With r²SCAN, we obtain for the recoil ejection of HfF from the surface of monoclinic HfO2(-111), initially bare, with O replaced by 2 F at 0.8 per nm² (whole-group outward normal kick of HfF (shared ligands counted), surface bonds 6 Hf-O + 2 F-Hf, Hf depth 1.59 Å below the highest atom, 1.31 nm² cell at 0 K) an average Hf-O bond length to the surface before the kick of 2.17 Å, an average F-Hf bond length to the surface before the kick of 2.79 Å, a length of the group's internal Hf-F bond before the kick of 2.02 Å, a net Bader (AIM) charge on the group in the pre-recoil state of 1.90 e, a pre-recoil Bader charge Q_B of the Hf that receives the kick of 2.66 e and an average QTAIM charge of the Hf atoms directly bonded to it before the impulse of 2.64 e.